formula, symmetry, system, functional, remark, result
Cd2MnSe3, P63mc, on the lattice of Cd2MnS3, SOGGA, -, N(E) within ~0.4 eV of EF 0.188 states/eV per atom; spin polarization near the Fermi level -49.85 %; maximum atom-resolved spin moment 4.087 μB
Ru2CaSrGe2, P4mm, -, vdW-DF3-opt2, -, N(E) within ~0.4 eV of EF 0.468 states/eV per atom
Sn2Pb2In4Rb3K, I4mm, -, hybrid DFT (HSE06), doubtful, N(E) within ~0.4 eV of EF 0.208 states/eV per atom
In4CuAu, P4/mmm, -, r²SCAN+SOC, -, N(E) within ~0.4 eV of EF 0.312 states/eV per atom
Zn6Cu2Ag2LuLa, Imm2, under biaxial strain of -0.8% in the (010) plane, SOGGA11, -, N(E) within ~0.4 eV of EF 0.460 states/eV per atom
WZrC2, P-6, on the lattice of WTiC2, MS-PBEl, -, N(E) within ~0.4 eV of EF 0.505 states/eV per atom
Ba4MgZn3Ge4, I-42m, -, hybrid DFT (HSE06), -, N(E) within ~0.4 eV of EF 0.113 states/eV per atom; frequency of the highest optical mode at Γ in the computed cell 260.6 cm⁻¹; ΔE_mix vs. P4/nmm BaMgGe and P4/nmm BaZnGe 5.797 meV/atom
Pb2Pt2Al4CaSr, Amm2, -, r²SCAN+SOC, -, N(E) within ~0.4 eV of EF 0.332 states/eV per atom; ΔE_mix vs. I4mm SrAl2PtPb and I4mm CaAl2PtPb 4.411 meV/atom
MoW3Si2C6, P3m1, -, hybrid DFT (HSE06), -, N(E) within ~0.4 eV of EF 0.363 states/eV per atom
Ag3AsO4, P-43n, -, DFT (r2SCAN), -, N(E) within ~0.4 eV of EF 0.252 states/eV per atom
Au4LaBa, Cmmm, -, DFT (PBEsol), -, N(E) within ~0.4 eV of EF 0.575 states/eV per atom
CdFeRhSc, I-4m2, -, HSE12s, doubtful: it relaxed to a cell whose proportions differ from the given one's by over 8%, N(E) within ~0.4 eV of EF 0.470 states/eV per atom; spin polarization near the Fermi level -22.91 %; maximum atom-resolved spin moment 3.422 μB